When CdHgSSe (Cm, monoclinic) is calculated with B3LYP (remark: doubtful: it includes the strain energy of another functional's geometry), the energy of mixing from Hg2SSe and Cd2SSe in the R3m structure is 6.076 meV/atom.